Crystal  System  Theory  Remark  Result
InGaZnO4 quenched into the amorphous state at 3 K ps⁻¹  O atom (bonded to 3 Ga; 3.21 Å from the defect) at an O vacancy holding one H (charge +1; as H on metal; the missing O was bonded to 2 In and 1 Zn; nearest metals Zn at 2.1 Å, In at 2.1 Å, In at 2.1 Å, Ga at 3.0 Å and Zn at 3.5 Å)  r2SCAN  such values missed their lab check; a learned potential made the glass  quadrupole coupling C_Q of ¹⁷O 6.17 MHz; field-gradient asymmetry η 0.44
amorphous multicomponent oxide with In, Ga and Zn cations in a mole ratio of 3:1:1  O atom (bonded to 2 In, 1 Ga and 1 Zn; 3.84 Å from the defect) at an O vacancy (charge 0; the missing O was bonded to 2 In and 1 Zn; nearest metals In at 2.0 Å, Zn at 2.1 Å, In at 2.6 Å, In at 2.7 Å and Ga at 3.4 Å)  r2SCAN  not checked against measurements; a learned potential made the glass; it may ionize in a larger cell; with the core hole its sign may differ  initial-state O 1s binding-energy shift (relative to its element's mean in the defect-free film) 0.41 eV; initial-state O 1s binding-energy shift (relative to the same atom without the defect) -0.06 eV
a-SiO2 (4.1 OH/nm²)  band of the antisymmetric Si-O stretch of O bonded to two Si (one mode per cell) at the reacting site before the step O-H* + O-SiCl3* → (O)2SiCl2* + HCl (earlier: SiCl4 binds at O-H and loses Cl as HCl), 1.5 nm² cell  rev-vdW-DF2  one small patch, and a learned potential made the glass  mean length of the stretching bonds 1.639 Å
Si(100)-(2×1)-H with singly H-terminated dimer atoms  reaction Si-H* + Ir(acac)3 → Si-Ir(acac)2* + Hacac (ligand exchange on a hydrogen-ended surface), 1.18 nm² cell  RPBE//r2SCAN+rVV10  not checked against measurements; a structure isn't fully relaxed; crowded by its periodic images  transition-state energy (relative to the separated reactants) 2.96 eV
a free-standing (001) film of 6 cation layers cut from polar orthorhombic (Pca21) HfO2  polar axis c, 1×2 cell, with 2 × (OH⁻ added on the positive face and H⁺ added on the negative face), doped with 1 Mg for Hf and 1 O vacancy per 52 Å² cell, dopants in the middle layers  PBEsol on r2SCAN+rVV10 geometries  not checked against measurements; the doped film is only metastable; sensitive to the arrangement of H; its sign can depend on which middle layer the dopants took  change on doping in the vacuum-level step (polarization's positive face minus polarization's negative face) -0.02 eV
TiN (100), bare  tricarbonyl(2,3-dimethylbutadiene)ruthenium adsorbed on a full inhibitor layer of aniline (bound by aniline → C6H6N* + ½ H2; 4.5 per nm²), less one molecule per cell,, 1.78 nm² cell  r2SCAN+rVV10  -  shortest distance from the molecule's O to the surface's Ti 2.29 Å; height of the precursor's Ru above the undisturbed layer's top heavy atom -0.7 Å; net Bader charge of the adsorbed molecule -0.09 e
cubic yttria  La-for-Y substitution, on the 8a site with 6 O neighbours at a mean 2.28 Å, with the pure elements as reservoirs  r2SCAN with HSE06 band edges  not checked against measurements  formation energy with Fermi level in mid gap 0.80 eV; most stable charge with Fermi level in mid gap 0.00 e
amorphous Si3N4 surface terminated with 4.3 NH2 and 4.3 NH per nm²  etch step (*N)3Si(NH2) + HF(g) + NH3(g) → (*N)2SiF(NH2) + *NH + NH3(g) (HF breaking the Si-N back bond, with NH3 as the proton's relay), at the Si that starts bonded to N at 1.72, N at 1.75, N at 1.77 and N at 1.77 Å, whose 1.77 Å bond breaks, 1.16 nm² cell  r2SCAN+rVV10  one patch of a glass that a learned potential made; one site of one small amorphous model; the surface is metastable, as it has a lower form  highest occupied level of the slab (before the step, relative to vacuum) -4.52 eV; lowest unoccupied level of the slab (before the step, relative to vacuum) -0.78 eV
NbOI2-type monolayer NbOI2  at +2% biaxial strain, relaxed from a polar start  LDA  not checked against measurements  2D stress along the metal-oxygen chain axis (positive if tensile) 2.70 N/m; 2D stress along the halogen-bridged axis (positive if tensile) 1.42 N/m
wurtzite Ga0.75Sc0.25N with Gd on 8.33% of the cation sites  stress-free, one quasi-random Ga32Sc12Gd4N48 cell  PBEsol  not checked against measurements  longitudinal sound speed along c at open circuit 6.53 km/s
free-standing (100) slab of antipolar orthorhombic (Pbca) Hf0.5Zr0.5O2 with 6 cation layers  indexed on a 10.0 × 5.2 × 5.1 Å cell, Hf and Zr in alternate planes, with 1 × (O replaced by NH) on each face per 27 Å² cell  HSE06 on r2SCAN+rVV10 geometries  not checked against measurements; sensitive to the arrangement of H  magnitude of the difference between its faces' vacuum levels 0.00 eV; change in ionisation energy from the bare film (from the bulk band edge, mean of both faces) -0.85 eV
Al(C2H5)2Br* on γ-TiAl(110) with Al termination  -  rev-vdW-DF2  this method missed its lab check on binding energies; some starts fell apart, so it may be short-lived  harmonic free energy of adsorption at 10 Pa (200 °C) -0.12 eV; harmonic free energy of adsorption at 10 Pa (300 °C) 0.17 eV; harmonic free energy of adsorption at 10 Pa (400 °C) 0.45 eV